Calculated properties

When the gas-phase reaction Zn(iPr)Cl → ZnCl + iPr is calculated with ωB97M(2)//PBE0-D3(BJ) (remark: the same calculation in ωB97M-V missed its lab check), the BDE at 298 K is 276.5 kJ mol⁻¹. We ran PBE0-D3(BJ) on the gas-phase reaction AlH2(NEtMe) → AlH(NEtMe) + H (remark: not checked against measurements) and found that its BDE at 298 K is 336.4 kJ mol⁻¹ and its reaction entropy at 298 K and 1 bar is 108 J/(mol K). We ran ωB97M(2)//PBE0-D3(BJ) on the gas-phase reaction Cu(acac)(CNMe) → Cu(acac) + CNMe (CNMe: methyl isocyanide, acac: acetylacetonato) (remark: this method missed its lab check) and found that its BDE at 298 K is 191.5 kJ mol⁻¹. We ran ωB97M(2)//PBE0-D3(BJ) on the gas-phase reaction Al(NH2)2(NMe2) → Al(NH2)2 + NMe2 (remark: not checked against measurements) and found that its BDE at 298 K is 388.8 kJ mol⁻¹. When the gas-phase reaction GeH2(C2H4) → GeH2 + C2H4 is calculated with ωB97M(2)//PBE0-D3(BJ) (remark: not checked against measurements), the BDE at 298 K is 74.0 kJ mol⁻¹. We ran ωB97M(2)//PBE0-D3(BJ) on the gas-phase reaction LaI3 → LaI2 + I (remark: not checked against measurements) and found that its BDE at 298 K is 379.2 kJ mol⁻¹. When the gas-phase reaction InF3(py) → InF3 + pyridine (py: pyridine) is calculated with ωB97M(2)//PBE0-D3(BJ) (remark: this method missed its lab check), the BDE at 298 K is 155.4 kJ mol⁻¹. When the gas-phase reaction InH3(NH3) → InH3 + NH3 is calculated with PBE0-D3(BJ) (remark: this method missed its lab check), the BDE at 298 K is 72.7 kJ mol⁻¹ and the reaction entropy at 298 K and 1 bar is 119 J/(mol K). When the gas-phase reaction SiCl3(OH) → SiCl3 + OH is calculated with PBE0-D3(BJ) (remark: not checked against measurements), the BDE at 298 K is 514.9 kJ mol⁻¹ and the reaction entropy at 298 K and 1 bar is 152 J/(mol K). When the gas-phase reaction Al(CH2Ph)Cl2 → AlCl2 + CH2Ph is calculated with r2SCAN-D4//PBE0-D3(BJ) (remark: not checked against measurements), the BDE at 298 K is 263.5 kJ mol⁻¹. When the gas-phase reaction AlMe2(OSiH3) → AlMe2 + OSiH3 is calculated with ωB97M(2)//PBE0-D3(BJ) (remark: not checked against measurements), the BDE at 298 K is 576.8 kJ mol⁻¹. We ran ωB97M(2)//PBE0-D3(BJ) on the gas-phase reaction CdCl2 → CdCl + Cl and found that its BDE at 298 K is 378.9 kJ mol⁻¹. When the gas-phase reaction Sb(NMe2) → Sb + NMe2 is calculated with ωB97M-V//PBE0-D3(BJ) (remark: not checked against measurements; a ground state's spin is unsure), the BDE at 298 K is 184.5 kJ mol⁻¹, the reaction Gibbs free energy at 298 K and 1 bar is 149 kJ mol⁻¹, the reaction Gibbs free energy at 500 K and 1 bar is 125 kJ mol⁻¹ and the reaction Gibbs free energy at 700 K and 1 bar is 101 kJ mol⁻¹. When the gas-phase reaction YH3 → YH2 + H is calculated with CCSD(T)//PBE0-D3(BJ) (remark: not checked against measurements), the BDE at 298 K is 305.0 kJ mol⁻¹. When the gas-phase reaction AlI3 → AlI2 + I is calculated with r2SCAN-D4//PBE0-D3(BJ) (remark: not checked against measurements), the BDE at 298 K is 309.1 kJ mol⁻¹. We ran ωB97M-V//PBE0-D3(BJ) on the gas-phase reaction Ti(MeCp)Et3 → Ti(MeCp)Et2 + Et and found that its BDE at 298 K is 203.1 kJ mol⁻¹, its reaction Gibbs free energy at 298 K and 1 bar is 149 kJ mol⁻¹, its reaction Gibbs free energy at 500 K and 1 bar is 111 kJ mol⁻¹ and its reaction Gibbs free energy at 700 K and 1 bar is 74 kJ mol⁻¹.